Calculated properties

Within r²SCAN, a 2D slab of FePTe3 is found to have a VBM depth below vacuum of 5.10 eV.
A vanadium substitutional on Mo (site 1 of 3) in Mo3ReS8 (#25) (1 in 6) was studied in PBE+D3(BJ), where its cell length a equals 3.153 Å, its b-axis length equals 11.81 Å, its lattice parameter c equals 5.425 Å, its mean dopant-site bond length (CN = 6) equals 2.344 Å and its ΔV_atom/V_atom equals -2.015 %.
Within PBE, the (100) surface of SnSi4CGe4 (#44) (5.7 Å film) is found to have a mean nearest-neighbour (NN) spacing of 2.264 Å, a separation of the film's two opposite outermost atomic planes of 5.087 Å and a shortest interatomic distance d_min of 1.427 Å.
Within LDA, the (001) surface of rock-salt ZrN (Fm-3m) (11.4 Å film) (remark: doubtful: it includes the strain energy of another functional's geometry) is found to have a surface energy of 1.83 J m-2.
Within LDA, the (110) surface of Li2PdIn (#216) (8.9 Å film) is found to have a work function φ of 3.89 eV.
Within PBE+D3(BJ), a sheet of As2Te3 (C2/m) (1 layer) is found to have a VBM depth below vacuum of 4.70 eV.
Within PBE+D3(BJ), a neutral I vacancy in a sheet of BaBrI (36-atom cell) (remark: doubtful) is found to have a CBM depth below vacuum of 3.08 eV.
A 2D slab of SnSb2Se2Te2 (#160) (1 layer) was studied in rVV10 (remark: doubtful), where its CBM depth below vacuum equals 4.94 eV.
NaHFCl (#160) was studied in PET-MAD-S 1.6+D3(BJ) (machine-learned potential), where its formation enthalpy equals -1.87 eV atom⁻¹.
AlGaAs2 (#156) was studied in PET-OMAD-S+D3(BJ) (machine-learned potential), where its maximum phonon frequency at Γ (simulation cell) equals 361.7 cm⁻¹.
B1 yttrium monophosphide was studied in LDA, where its near-Fermi-level density of states (DOS, window half-width ≈ 0.4 eV) equals 0.128 states/eV per atom.
Within r²SCAN+D3(BJ), the (11-20) surface of Ga3Al2P5 (R3m) (7.8 Å film) (remark: doubtful: it includes the strain energy of another functional's geometry) is found to have a surface energy of 1.10 J m-2.